First-principles data

Compound & Symmetry & Method & Result & experiment \\
\hline
Sc2Zr2N2S3 & R-3m & r2SCAN & solar absorptance of a flat surface 60 %; plasmonic figure of merit −ε′/ε″ at 633 nm 0.00; R(633 nm) 31 % & - \\
elpasolite K2NaScF6 & Fm-3m & r2SCAN+rVV10 & lowest zone-center optical phonon frequency -68 cm-1; ω_max(Γ) with LO–TO splitting 595 cm-1 & - \\
HfAs & P63/mmc & PBEsol & V/N 19.7 Å^3/atom & - \\
SrS2 & C2/c & r2SCAN, Reuss's bound at 300 K & BR (300 K, r2SCAN) 41 GPa & - \\
indium monosulfide (InS) & I4/mmm & r2SCAN+rVV10 & ρ_calc 5.54 g cm⁻³; atomization energy per atom 3.54 eV per atom & InS (orthorhombic, Pnnm): density 5.2 g/cm³ (298 K) \\
strontium iodate (Sr(IO3)2) & P21 & r2SCAN & maximum thickness-extensional electromechanical coupling k_t² 14.4 %; maximum longitudinal piezoelectric coefficient d33 23.5 pC/N; maximum longitudinal piezoelectric constant e33 1.02 C/m2; max. clamped-film piezoelectric constant e31,f 0.64 C/m2; piezoelectric voltage coefficient g33 along the direction of its maximum 192.0 mV m/N; maximum energy harvesting figure of merit e31,f²/ε 3.8 GPa & - \\
LiSnBr3 & R3c & r2SCAN & static k value 12.8 & - \\
half-Heusler FeZrTe & - & r2SCAN & static k value 34.0 & - \\
K2CaZrO4 & C2/m & r2SCAN & heat of formation -2.84 eV per atom & - \\
MgCdSi2As4 & I-4 & r2SCAN, of the electrons alone, at long wavelengths & optical birefringence 0.008; refraction index 3.146 & - \\
RhSbTe & Pca21 & r2SCAN & magnetization M 0.00 Bohr magnetons per atom & - \\
antimony trifluoride (SbF3) & Cmcm & the Bethe-Salpeter equation (on r2SCAN's bands) & lowest singlet exciton binding energy from the Bethe–Salpeter equation 1.523 eV; energy offset ΔE of the lowest optically bright exciton from the lowest singlet state 1218 meV; ΔEST 749.0 meV & - \\